{"formula": "rearranged form of bare monoclinic HfO2(001), then modified (O replaced by 2 Br: 0.9 per nm²)", "case": "recoil ejection of HfBr from the surface, kick along the outward normal to the group HfBr as a whole with ligands that it shared with its neighbours, which has 4 Hf-O and 1 Hf-Br bonds to the surface and whose Hf lies 1.93 Å below the highest atom, 1.06 nm² cell at 0 K, one trajectory after a recoil of 22.05 eV, the departing fragment being the kicked atoms with any ligands that hung on them, less any that have broken away", "xc": "r2SCAN molecular dynamics", "kinetic energy of the departing fragment along the normal (at 118.91 fs) [eV]": 5.90, "kinetic energy of the departing fragment along the normal (at 142.34 fs) [eV]": 4.42, "kinetic energy of the departing fragment along the normal (at 175.34 fs) [eV]": 3.02, "kinetic energy of the departing fragment along the normal (at 211.34 fs) [eV]": 2.19, "kinetic energy of the departing fragment along the normal (at 250.34 fs) [eV]": 2.26}